Calculated properties

gas-phase reaction SnMe3(vinyl) → SnMe3 + vinyl by a collision-limit estimate on CCSD(T)//PBE0-D3(BJ) (remark: not checked against measurements) => log10 of an upper bound on the high-pressure rate constant in s⁻¹ (200 °C) -17.2, log10 of an upper bound on the high-pressure rate constant in s⁻¹ (300 °C) -10.9, log10 of an upper bound on the high-pressure rate constant in s⁻¹ (400 °C) -6.5
gas-phase reaction SiF3Cl → SiF3 + Cl by a collision-limit estimate on ωB97M-V//PBE0-D3(BJ) (remark: not checked against measurements) => log10 of an upper bound on the high-pressure rate constant in s⁻¹ (200 °C) -37.7, log10 of an upper bound on the high-pressure rate constant in s⁻¹ (300 °C) -28.1, log10 of an upper bound on the high-pressure rate constant in s⁻¹ (400 °C) -21.4
gas-phase reaction [In(NHMe)3]2 → 2 In(NHMe)3 by a collision-limit estimate on r²SCAN-D4//PBE0-D3(BJ) (remark: not checked against measurements) => log10 of an upper bound on the high-pressure rate constant in s⁻¹ (200 °C) -1.3, log10 of an upper bound on the high-pressure rate constant in s⁻¹ (300 °C) 2.4, log10 of an upper bound on the high-pressure rate constant in s⁻¹ (400 °C) 5.1
the gas-phase reaction Cu(nacnac)(PMe3) → Cu(nacnac) + PMe3, nacnac: N,N'-dimethyl-2,4-pentanediiminato by a collision-limit estimate on ωB97M(2)//PBE0-D3(BJ) (remark: not checked against measurements) => log10 of an upper bound on the high-pressure rate constant in s⁻¹ (200 °C) 1.3, log10 of an upper bound on the high-pressure rate constant in s⁻¹ (300 °C) 4.3, log10 of an upper bound on the high-pressure rate constant in s⁻¹ (400 °C) 6.4
gas-phase reaction GeH3F → GeH3 + F by a collision-limit estimate on ωB97M(2)//PBE0-D3(BJ) (remark: not checked against measurements) => log10 of an upper bound on the high-pressure rate constant in s⁻¹ (200 °C) -40.6, log10 of an upper bound on the high-pressure rate constant in s⁻¹ (300 °C) -30.5, log10 of an upper bound on the high-pressure rate constant in s⁻¹ (400 °C) -23.4
gas-phase reaction Zr(vinyl)(OMe)3 → Zr(OMe)3 + vinyl by a collision-limit estimate on ωB97M-V//PBE0-D3(BJ) (remark: not checked against measurements) => log10 of an upper bound on the high-pressure rate constant in s⁻¹ (200 °C) -17.5, log10 of an upper bound on the high-pressure rate constant in s⁻¹ (300 °C) -11.0, log10 of an upper bound on the high-pressure rate constant in s⁻¹ (400 °C) -6.5
gas-phase reaction Si(NMe2)(OiPr)3 → Si(OiPr)3 + NMe2 by a collision-limit estimate on ωB97M-V//PBE0-D3(BJ) (remark: not checked against measurements) => log10 of an upper bound on the high-pressure rate constant in s⁻¹ (200 °C) -28.0, log10 of an upper bound on the high-pressure rate constant in s⁻¹ (300 °C) -19.5, log10 of an upper bound on the high-pressure rate constant in s⁻¹ (400 °C) -13.6
gas-phase reaction AlMe → Al + Me by a collision-limit estimate on ωB97M(2)//PBE0-D3(BJ) (remark: not checked against measurements) => log10 of an upper bound on the high-pressure rate constant in s⁻¹ (200 °C) -17.3, log10 of an upper bound on the high-pressure rate constant in s⁻¹ (300 °C) -11.4, log10 of an upper bound on the high-pressure rate constant in s⁻¹ (400 °C) -7.3